layer of AlInP$_2$ on +0%-strained GaInAs$_2$, starting with the cation plane; VASP (PBE) (remark: positive if it keeps its carrier in the second material); VB offset 0.416 eV; ΔE$_c$ 1.05 eV
layer of InP on +0%-strained GaInAs$_2$, starting with the cation plane; VASP (PBE) (remark: positive if it keeps its carrier in the second material); VB offset 0.413 eV; ΔE$_c$ 0.419 eV